Simulation summary

decomposition of HCOOH* into HCOO* and H* over Ir(111) with MeCp preadsorbed at 1.9 × 10¹⁴ cm⁻², 1.61 nm² surface supercell | harmonic transition-state theory on optB88-vdW//rev-vdW-DF2 (remark: the same calculation in rev-vdW-DF2 missed its lab check on clean surfaces' barriers) | log10 kf(200 °C) in s⁻¹: 12.3 | log10 kf(300 °C) in s⁻¹: 12.3 | log10 kf(400 °C) in s⁻¹: 12.4 | log10 of the reverse rate constant in s⁻¹ at 300 °C, per site at unit coverages: 7.1
tetragonal P4mm BaTiO3(001) slab between two VN(001) contacts held at the same potential, 16 cation planes thick, ending in TiO2 below and BaO above, rock-salt VN strained to fit the film, abrupt single-domain model, polarized toward the top interface | spin-polarized r²SCAN+rVV10 on geometries relaxed without spin (remark: the same calculation in HSE06 missed its lab check; carriers spilled into the film in r2SCAN+rVV10, so barriers and fields reflect a pinned band edge, not the interface) | electron barrier Φe at the interface with negative bound polarization charge: -0.14 eV | Schottky barrier for electrons ΦBn (P toward the contact): -0.06 eV | hole Schottky barrier height with polarization pointing away from the interface: 2.37 eV | depth of the valence-band maximum below the electrode Fermi level (P toward the interface): 2.29 eV
diamond(111), with one H on each top C atom, after replacing 1.1 H per nm² by F, surface unit cell of 0.88 nm² | rev-vdW-DF2//r²SCAN+rVV10 (remark: r2SCAN+rVV10 missed its lab check on level shifts) | change in vacuum level on surface modification, aligned to the potential in the slab interior: 0.30 eV
elementary step NiCl2* → NiCl* + Cl* on NiSi(111) (Ni/Si termination) precovered with 6.9 Cl nm⁻², 1.16 nm² surface supercell | r²SCAN+rVV10//rev-vdW-DF2 (remark: this method puts whole depositions too far uphill; the layer rearranges into a higher form than its reference, and a lower one may exist) | reaction energy relative to isolated adsorbed species, without coadsorbate interactions: -0.44 eV
an N dangling bond (backed by two Al and one Ga) near the interface of SiO2 on the polar faces of Al0.25Ga0.75N, 0.8 Å into the Al0.25Ga0.75N from interface 2, the N face, (000-1), of Al0.25Ga0.75N against SiO2, total charge 0, reaction: N-H + H′2 → N-H′ + HH′ | RPBE (remark: one path at one site in one model; not checked against measurements) | ΔEIS relative to a lone neutral passivated DB and H2 gas: 1.11 eV | energy of the activated complex (ref. charge-neutral passivated site alone and free H2): 2.51 eV | relative energy of the final state (zero = neutral passivated site alone + H2 gas): 1.11 eV
clean GaAs(110), reaction Si2H6(g) → SiH3* + SiH3* (dissociative adsorption; SiH3 goes to the Ga atom and SiH3 to the As atom) at two top atoms that face each other across a trough (bare Ga and bare As), 1.35 nm² cell | transition-state theory on rev-vdW-DF2//r²SCAN+rVV10 (remark: r2SCAN+rVV10 missed its lab check on barriers) | base-10 logarithm of the per-site rate (s⁻¹, per free site) of barrier crossing from the gas at 1 Torr and 400 °C: -6.9 | base-10 logarithm of the per-site rate (s⁻¹, per free site) of barrier crossing from the gas at 1 Torr and 550 °C: -5.4 | base-10 logarithm of the per-site rate (s⁻¹, per free site) of barrier crossing from the gas at 1 Torr and 700 °C: -4.2 | log₁₀ of the first-order rate constant for reaction from the adsorbed state, in s⁻¹, at 400 °C: 0.5 | log₁₀ of the first-order rate constant for reaction from the adsorbed state, in s⁻¹, at 550 °C: 2.6 | log₁₀ of the first-order rate constant for reaction from the adsorbed state, in s⁻¹, at 700 °C: 4.1
gaseous Si(NH2)2, name: diamidosilicon | binary-encounter-Bethe (BEB) theory on Hartree-Fock orbitals with an ωB97M-V threshold (remark: this method missed its lab check) | maximum total electron-impact ionization cross section: 8.48 Å²
Ge (Fd-3m) doped with 1.56 at.% substitutional Mg (6.8×10²⁰ cm⁻³), periodic arrangement of neutral dopant atoms, undoped bulk r2SCAN cell dimensions, without spin-orbit coupling, E_CBM evaluated at L | HSE06 on r²SCAN geometries (remark: not checked against measurements; the band edge that is followed isn't the host's outermost in this method) | calculated EC − EV of the undoped host: 0.734 eV
bare, unpassivated (-111) surface of the monoclinic polymorph of ZrO2, surface Zr atom (bonded to 6 O, and to O of the adsorbate; 1.3 Å below the adsorbate-free surface's top heavy atom) beside intact adsorbed CF3COOH, surface concentration Γ = 0.75 nm⁻² | r²SCAN on r²SCAN+rVV10 geometries (remark: at best metastable, as a reacted form is lower; a bond of the surface opens) | ground-state partial charge on Zr from Bader analysis: 2.65 e | Bader charge on core-ionised Zr, counting the hole's positive charge: 2.71 e
monolayer of WSe2, one impact of a neutral 35 eV Ar atom, incident along the normal, on a line that passes 0.51 Å from Se at the top and 1.48 Å from W 1.7 Å below the top, slab at 0 K, depths below the host's highest atom, negative above it | r²SCAN molecular dynamics (remark: one trajectory, not a mean) | potential energy gain after 45.1 fs: 18.18 eV | potential energy gain after 55.9 fs: 12.82 eV | potential energy gain after 66.1 fs: 10.36 eV | potential energy gain after 75.8 fs: 10.65 eV | potential energy gain after 85.5 fs: 11.71 eV | potential energy gain after 126.8 fs: 18.19 eV
wurtzite gallium nitride (P63mc), complex of Mn on the Ga site and Mg on the Ga site (Mn_Ga–Mg_Ga), charge +1, spin 1, about Cs symmetry, nucleus: Ga with 4 N at 1.89 to 2.06 Å, 3.24 Å from the atom with the most spin, mean of 2 alike | r²SCAN on HSE06 geometries | ⁶⁹Ga quadrupolar coupling constant CQ: 29.8 MHz | spin density integrated over the atom's Voronoi cell: 0.008 electrons
hydroxylated rutile SnO2(110) with 4.7 terminal and 4.7 bridging OH groups per nm², reaction O-H* + SnMe4 → O-SnMe3* + CH4 (first ligand exchange), surface cell area 1.29 nm² | HSE06-D3(BJ)//r²SCAN+rVV10 (remark: not checked against measurements; sensitive to the slab's thickness) | reactant adsorption energy (negative if bound): -0.55 eV | E(separated products) − E(separated reactants): -1.14 eV | reaction energy to the adsorbed product state, referenced to the separated reactants, before desorption: -1.36 eV | desorption energy of the gas-phase product: 0.21 eV